With ωB97M-V/SMD//B3LYP-D4 with no outer waters, we obtain for [La(C6H5O2)(H2O)8]²⁺ in aqueous solution (tricapped trigonal prismatic, singlet, ligand bound by 1 phenolic O, protonated at phenolic O; ligand, in any protonation state: catecholate) a Wiberg bond order from lanthanum to the ligand's phenolic O of 0.44, a smallest La–O(water) Wiberg bond index (WBI) of 0.16 and a La–H₂O Wiberg bond order (highest value) of 0.25.